crystal & symmetry & functional & net magnetic moment [μB/atom] \\
\hline
iron(III) selenide & P-3m1, No. 164 & r²SCAN & 0.5 \\